GGA-PBEsol gives structurally amorphous Ru₆₀W₁₅C₂₅ (prepared by the melt-quenching technique) (remark: some light atoms bonded to each other; a learned potential made the glass) a density of 12.5 g/cm³.